{"formula": "2×1-reconstructed Si0.5Ge0.5(100) surface, one H per dimer atom", "case": "etch step (*Si)2(*SiH)GeF + HF(g) + H2O(g) → (*Si)2GeF2 + *SiH2 + H2O(g) (HF breaking the Ge-Si dimer bond, with H2O as the proton's relay), at a site where one Ge atom starts bonded to F at 1.76, Si at 2.40, Si at 2.41, Si at 2.45 Å, 1.22 nm² cell", "xc": "r2SCAN+rVV10", "remark": "one random arrangement of the alloy", "Ge-F distance at the transition state (a bond that the reaction forms) [Å]": 1.89, "O-H distance at the transition state (a bond that the reaction forms) [Å]": 1.10, "Si-H distance at the transition state (a bond that the reaction forms) [Å]": 2.21, "F-H distance at the transition state (a bond that the reaction breaks) [Å]": 1.27, "O-H distance at the transition state (a bond that the reaction breaks) [Å]": 1.02, "Ge-Si distance at the transition state (a bond that the reaction breaks) [Å]": 3.24}
{"formula": "Ge(100)-(2×1), with one H on each dimer atom", "case": "etch step (*Ge)2(*GeH)GeH + HF(g) + HF(g) → (*Ge)2(*GeH)GeF + HF(g) + H2(g) (HF replacing H, with a second HF as the proton's relay), 1.28 nm² cell", "xc": "r2SCAN+rVV10", "Ge-F distance at the transition state (a bond that the reaction forms) [Å]": 2.75, "F-H distance at the transition state (a bond that the reaction forms) [Å]": 1.08, "H-H distance at the transition state (a bond that the reaction forms) [Å]": 0.80, "F-H distance at the transition state (a bond that the reaction breaks, shorter of two) [Å]": 1.20, "F-H distance at the transition state (a bond that the reaction breaks, longer of two) [Å]": 1.77, "Ge-H distance at the transition state (a bond that the reaction breaks) [Å]": 2.03}